First-principles data

Calculations on the (111) γ-surface point halfway along 1/6[11-2] in a random fcc Cu0.667Zn0.333 alloy (no segregation) with r²SCAN (remark: not checked against measurements) yield a generalized stacking fault energy (GSFE) of 131 mJ/m².
Calculations on the midpoint of the slip by 1/6[11-2] on (111) in Ir (space group Fm-3m) (in a short supercell) with PBEsol on r2SCAN geometries (remark: not checked against measurements) yield a GSFE of 720 mJ/m².
Calculations on the halfway point of the 1/2[1-11](110) slip path in a random bcc W0.75Mo0.25 alloy (no segregation) with RPBE on r2SCAN geometries (remark: not checked against measurements) yield a generalized stacking fault energy (GSFE) of 1631 mJ/m².
Calculations on the (110) fault at 50% of the 1/2[1-11] shear displacement in molybdenum (space group No. 229) (supercell of reduced length) with PBEsol on r2SCAN geometries (remark: not checked against measurements) yield a GSFE of 1492 mJ/m².
Calculations on the (111) γ-surface point halfway along 1/6[11-2] in a random fcc Cu0.917Pt0.083 alloy (no segregation) with r²SCAN (remark: not checked against measurements) yield a generalized stacking fault energy (GSFE) of 185 mJ/m².
Calculations on the (111) γ-surface point halfway along 1/6[11-2] in a random fcc Al0.833Mg0.167 alloy (no segregation) with PBEsol on r2SCAN geometries (remark: not checked against measurements) yield a generalized stacking fault energy (GSFE) of 131 mJ/m².
With r²SCAN, we obtain for the midpoint of 1/3[1-100] slip on (0001) in random hcp Ti0.833Al0.167 (no segregation) (remark: not checked against measurements; a lower, probably false magnetic state was set aside; this method probably overstates the magnetism) a generalized stacking fault energy (GSFE) of 292 mJ/m².
Calculations on the (111) γ-surface point halfway along 1/6[11-2] in a random fcc Ag0.917Zn0.083 alloy (no segregation) with r²SCAN (remark: not checked against measurements) yield a generalized stacking fault energy (GSFE) of 94.3 mJ/m².